DFT results

boron nitride (BN) in F-43m, silicon-for-boron substitution next to the nitrogen vacancy, minimum-energy configuration at every charge state; hybrid DFT (HSE06) (remark: not checked against measurements); charge-state +2 relaxation volume, Fermi level pinned to the valence band edge: 5.0 Å^3; relaxation volume (charge state +2, electron reservoir at the CBM): 6.1 Å^3; biaxial strain coefficient of the formation energy ((001) plane, tensile strain positive) in charge state +2, Fermi energy at the valence-band maximum: -197 meV/%; minimum ∂E_form/∂ε over orientations, uniaxial tension along [110] with lateral relaxation, charge state +2, Fermi level at Ev: -147 meV/%; max ∂E_form/∂ε for [110] uniaxial stress, tension positive, maximum taken over orientations, charge state q = +2, εF = VBM: -52 meV/%
zinc-blende InP in F-43m, C on P's site next to C on P's site, in its lowest form at each charge; hybrid DFT (HSE06) (remark: the pair may not be bound); charge-state -2 relaxation volume, Fermi level pinned to the valence band edge: -43.4 Å^3; relaxation volume (charge state -2, electron reservoir at the CBM): -71.8 Å^3; minimum dE_f/dε over defect orientations for biaxial tensile strain in the (001) plane, q = -2, EF at the VBM: 169 meV/%; (dE_f/dε_∥)_max over orientations, (001) biaxial strain, tension positive, q = -2, EF = E_VBM: 185 meV/%; minimum ∂E_form/∂ε over orientations, uniaxial tension along [110] with lateral relaxation, charge state -2, Fermi level at Ev: 83 meV/%; max ∂E_form/∂ε for [110] uniaxial stress, tension positive, maximum taken over orientations, charge state q = -2, εF = VBM: 100 meV/%